Computed values

* cubic zirconium(III) nitride (ZrN) in Fm$\bar{3}$m, cubic, uniaxial strain ε$_{zz}$, z ⊥ (110), ε$_{xx}$ = ε$_{yy}$ = ε$_{xy}$ = 0: r2SCAN meta-GGA lowest phonon frequency (over a small supercell's wavevectors without the translations, negative if imaginary, at 12% tensile strain) 1.39 THz, lowest phonon frequency (over a small supercell's wavevectors without the translations, negative if imaginary, at 15% tensile strain) 0.28 THz
* orthorhombic disilicon dinitride oxide (Si$_2$N$_2$O) in Cmc2$_1$, orthorhombic, sinoite structure, axes c < b < a, uniaxial tension along [100], other stresses relaxed: r2SCAN meta-GGA lowest phonon frequency (over a small supercell's wavevectors without the translations, negative if imaginary, at 20% tensile strain) 6.97 THz, lowest phonon frequency (over a small supercell's wavevectors without the translations, negative if imaginary, at 27.5% tensile strain) 1.63 THz
* cubic trinickel aluminide (Ni$_3$Al) in Pm$\bar{3}$m, cubic, L1₂, sheared along [$\bar{1}$$\bar{1}$2] on (111), normal and other shear stresses relaxed: DFT (PBEsol) lowest phonon frequency (over a small supercell's wavevectors without the translations, negative if imaginary, at 14% shear strain) 1.32 THz
* BeSe in F-43m, in shear on (111) along [11-2], other stresses relaxed: r2SCAN meta-GGA lowest phonon frequency (over a small supercell's wavevectors without the translations, negative if imaginary, at 42% shear strain) 2.83 THz